crystal, space group, system, theory, remark, result
SrTaNO2, Ima2, -3% biaxial strain in the (001) plane, SevenNet-l3i5 (machine-learned potential), -, total energy per atom referenced to zero strain 28.90 meV per atom; avg. in-plane stress (+ = tension) -11.24 GPa
Pb4GeS5, I4, -0.8% biaxial strain in the (001) plane, PET-OMAD-S (machine-learned potential), -, total energy per atom referenced to zero strain 1.461 meV per atom; avg. in-plane stress (+ = tension) -1.202 GPa
PtPd2Tl, P4/mmm, +1.6% biaxial strain in the (001) plane, PET-OMAD-S (machine-learned potential), -, total energy per atom referenced to zero strain 3.501 meV per atom; avg. in-plane stress (+ = tension) 2.122 GPa
TiPt8, I4/mmm, -1% uniaxial strain along [110], MEAM (force field), -, total energy per atom referenced to zero strain 0.723 meV per atom; uniaxial stress (tension positive) -1.499 GPa
Co5Cu3, R-3m, +0.75% biaxial strain in the (0001) plane, PET-OMat-S (machine-learned potential), -, total energy per atom referenced to zero strain 1.449 meV per atom; avg. in-plane stress (+ = tension) 2.712 GPa
Ta3CrAl2C2, P3m1, +1% biaxial strain in the (0001) plane, SevenNet-l3i5 (machine-learned potential), -, total energy per atom referenced to zero strain 2.563 meV per atom; avg. in-plane stress (+ = tension) 2.941 GPa
Ni7Ge, P-6m2, +1.2% biaxial strain in the (0001) plane, DFT (r2SCAN), doubtful, total energy per atom referenced to zero strain 3.304 meV per atom; avg. in-plane stress (+ = tension) 4.174 GPa
Ir3Si, I4/mcm, -1% biaxial strain in the (110) plane, DFT (PBEsol), -, total energy per atom referenced to zero strain 5.240 meV per atom; avg. in-plane stress (+ = tension) -5.995 GPa
MnNi2, P21/m, "+3% uniaxial strain along [100], other dimensions held", DFT (r2SCAN), doubtful, total energy per atom referenced to zero strain 6.938 meV per atom; uniaxial stress (tension positive) 6.352 GPa
1:2 ordered perovskite barium nickel niobate, -, -1.5% uniaxial strain along [11-20], CHGNet 0.3.0 (machine-learned potential), -, total energy per atom referenced to zero strain 1.536 meV per atom; uniaxial stress (tension positive) -2.373 GPa
YAgSe2, C2/m, -3% biaxial strain in the (100) plane, PET-MAD-S 1.6 (machine-learned potential), -, total energy per atom referenced to zero strain 13.21 meV per atom; avg. in-plane stress (+ = tension) -2.753 GPa
NaBaTiBiO6, F-43m, -0.5% biaxial strain in the (001) plane, DFT (r2SCAN), -, total energy per atom referenced to zero strain 0.841 meV per atom; avg. in-plane stress (+ = tension) -1.706 GPa
caesium diuranate (Cs2U2O7), C2/m, +1.5% biaxial strain in the (001) plane, DFT (r2SCAN), -, total energy per atom referenced to zero strain 5.010 meV per atom; avg. in-plane stress (+ = tension) 2.662 GPa
In2Al2PAs3, Cmm2, "+3% biaxial strain in the (001) plane, other dimensions held", MACE-MPA-0 (machine-learned potential), -, total energy per atom referenced to zero strain 19.58 meV per atom; avg. in-plane stress (+ = tension) 3.847 GPa
USiS, P4/nmm, +2.4% biaxial strain in the (001) plane, PET-OMat-S (machine-learned potential), -, total energy per atom referenced to zero strain 18.02 meV per atom; avg. in-plane stress (+ = tension) 6.038 GPa
Ru2B3, P63/mmc, +1% biaxial strain in the (11-20) plane, PET-MAD-S 1.6 (machine-learned potential), -, total energy per atom referenced to zero strain 3.691 meV per atom; avg. in-plane stress (+ = tension) 6.318 GPa
cubic antiperovskite Ca3GeO, Pm-3m, +2% biaxial strain in the (001) plane, DFT (PBEsol), -, total energy per atom referenced to zero strain 6.737 meV per atom; avg. in-plane stress (+ = tension) 2.685 GPa
W3Mo2, Fmmm, "+1.5% uniaxial strain along [001], other dimensions held", DFT (LDA), doubtful, total energy per atom referenced to zero strain 5.520 meV per atom
InGaSSe, R3m, -0.8% biaxial strain in the (0001) plane, r2SCAN+D3(BJ), -, total energy per atom referenced to zero strain 1.138 meV per atom; avg. in-plane stress (+ = tension) -0.908 GPa
Zn4SSePo2, I-42m, "+3% uniaxial strain along [110], other dimensions held", DFT (r2SCAN), -, total energy per atom referenced to zero strain 6.131 meV per atom; uniaxial stress (tension positive) 2.581 GPa
c-diindium trioxide, -, +0.75% biaxial strain in the (111) plane, DFT (r2SCAN), -, total energy per atom referenced to zero strain 1.014 meV per atom; avg. in-plane stress (+ = tension) 1.884 GPa
Cs3NbO4, Imm2, -1.5% biaxial strain in the (001) plane, PET-OMAD-S (machine-learned potential), -, total energy per atom referenced to zero strain 1.629 meV per atom; avg. in-plane stress (+ = tension) -0.710 GPa
HfTi2Zn2Al2, C2/m, +1.5% biaxial strain in the (001) plane, PET-MAD-S 1.6 (machine-learned potential), -, total energy per atom referenced to zero strain 4.453 meV per atom; avg. in-plane stress (+ = tension) 2.925 GPa
Cs2Cu2Cd2Se3S, Cm, +2.25% uniaxial strain along [100], SevenNet-l3i5 (machine-learned potential), -, total energy per atom referenced to zero strain 0.926 meV per atom; uniaxial stress (tension positive) 0.425 GPa
In4GaAlN6, P3, +1.5% shear strain between [11-20] and [1-100], CHGNet 0.3.0 (machine-learned potential), -, total energy per atom referenced to zero strain 0.357 meV per atom; shear stress τ 0.541 GPa
CaGa4O7, C2/c, +2.4% uniaxial strain along [100], GFN1-xTB (tight binding), -, total energy per atom referenced to zero strain 2.653 meV per atom; uniaxial stress (tension positive) 2.668 GPa
In3GaAs2Sb2, Amm2, +2% biaxial strain in the (010) plane, N12, -, total energy per atom referenced to zero strain 6.670 meV per atom; avg. in-plane stress (+ = tension) 1.799 GPa
ZnCdHg3S2Te3, Pm, "+1% biaxial strain in the (001) plane, other dimensions held", SOGGA, -, total energy per atom referenced to zero strain 1.763 meV per atom; avg. in-plane stress (+ = tension) 1.057 GPa
FeNi5, Cmmm, +3% uniaxial strain along [001], PET-OMat-S (machine-learned potential), -, total energy per atom referenced to zero strain 5.023 meV per atom; uniaxial stress (tension positive) 5.036 GPa
Hf2ZrTiO8, P-42m, "+1% biaxial strain in the (001) plane, other dimensions held", DFT (r2SCAN), -, total energy per atom referenced to zero strain 3.164 meV per atom; avg. in-plane stress (+ = tension) 5.521 GPa
Mn2Ge, P63/mmc, -2% uniaxial strain along [0001], PET-OMat-S (machine-learned potential), -, total energy per atom referenced to zero strain 3.454 meV per atom; uniaxial stress (tension positive) -4.523 GPa
CaIrO3-type diiron trioxide, -, -1.2% biaxial strain in the (010) plane, PET-OMat-S (machine-learned potential), -, total energy per atom referenced to zero strain 3.139 meV per atom; avg. in-plane stress (+ = tension) -4.360 GPa